First-principles data

Formula	Space group	Case	Method	Density of states within about 0.2 eV of the Fermi energy [states/eV per atom]
PtNiSe4	C2/m	on the lattice of PtNiS4	r2SCAN+D3(BJ)	0.404